α-RbN₃, n-type carriers | r²SCAN + SOC | peak relaxation-time-normalized power factor at room temperature with S at least 100 μV K⁻¹ in absolute value: 6.1 ×10¹⁰ W/(m K² s)